Computed values

Within rev-vdW-DF2, the bond scission of adsorbed IrHCl2 that gives IrCl2* and H* on iridium (111) (remark: this method puts whole depositions too far uphill; a bond is so stretched that an adsorbate may be little more than its pieces) is found to have a reaction energy (each species adsorbed separately) of 0.12 eV.
Within optB88-vdW//rev-vdW-DF2, the reaction Al(CH3CH(CH2)CH3)3* + TiCpCl3* → Al(CH3CH(CH2)CH3)3Cl* + TiCpCl2* on Al-terminated Al3Ti(110) (remark: this method puts whole depositions too far uphill) is found to have a reaction energy (each species adsorbed separately) of -0.95 eV.
Within ωB97M-V//r2SCAN+rVV10, the reaction Si-H* + Hf(MeCp)2Me(OMe) → Si-Me* + HfH(MeCp)2(OMe) (Hf(MeCp)2Me(OMe) = methoxo(methyl)bis(methylcyclopentadienyl)hafnium) on Si(100)-(2×1) with two H per dimer, one on each dimer atom (in-plane cell area 1.18 nm²) (remark: not checked against measurements) is found to have a reaction energy (from the separated reactants to the adsorbed products) of -0.99 eV, a reaction energy (from the separated reactants to the separated products) of -0.26 eV and a desorption energy of the gaseous product of 0.73 eV.
Within optB88-vdW//rev-vdW-DF2, on Ni(111), the step Ni(CH$_{3}$N(CH$_{3}$)CH$_{2}$C(CH$_{3}$)O)(a) → Ni(a) + CH$_{3}$N(CH$_{3}$)CH$_{2}$C(CH$_{3}$)O(a) (remark: this method puts whole depositions too far uphill) is found to have a reaction energy (each species adsorbed separately) of 0.40 eV.
Within RPBE//rev-vdW-DF2, the reaction Co(EtCp)* → Co(cyclo[C(CHCH3)CHCHCHCH])* + H* on Al/Co-terminated CoAl(110) (remark: this method puts whole depositions too far uphill; the program warned about an electronic state) is found to have a reaction energy (each species adsorbed separately) of 0.31 eV.
The reaction MoF6 → MoF5* + F* at a full inhibitor layer of pyridine (bound by pyridine → C5H4N* + ½ H2; 4.7 per nm²) on bare (110) face of tungsten (in-plane cell area 1.48 nm²) was studied in r2SCAN+rVV10 (remark: not checked against measurements; other bonds change too; the inhibitors move aside, over an unknown barrier), where its reaction energy (from the separated reactants to the adsorbed products) equals -1.51 eV.
Within RPBE//rev-vdW-DF2, the reaction Ti(N(CH3)2)2(NH)Cl2* → Ti(N(CH3)2)2(NH)Cl* + Cl* on N/Ti-terminated TiN(100) (remark: this method puts whole depositions too far uphill) is found to have a reaction energy (each species adsorbed separately) of -0.28 eV.
Mo(NH$_{3}$)Br* → Mo(NH$_{3}$)* + Br* on the Mo/N-terminated β-Mo$_{2}$N(001) surface was studied in rev-vdW-DF2 (remark: this method puts whole depositions too far uphill), where its reaction energy (each species adsorbed separately) equals 0.04 eV.